First-principles data

- SiH3F surface species on an WSi2(112) slab (tetragonal, Si-terminated): rev-vdW-DF2 zero-point energy change on adsorption (ΔZPE) 0.02 eV, Bader net charge Q_ads -0.05 e, ΔΦ upon adsorption (1 adsorbate per 1.24 nm²) 0.33 eV, upper end of the adsorbate's harmonic vibrational spectrum 2179 cm-1
- MoI3/Mo3Si(110) (Si-terminated): rev-vdW-DF2 zero-point energy change on adsorption (ΔZPE) 0.02 eV, Bader net charge Q_ads -0.56 e, ΔΦ upon adsorption (1 adsorbate per 1.35 nm²) 0.22 eV, upper end of the adsorbate's harmonic vibrational spectrum 227 cm-1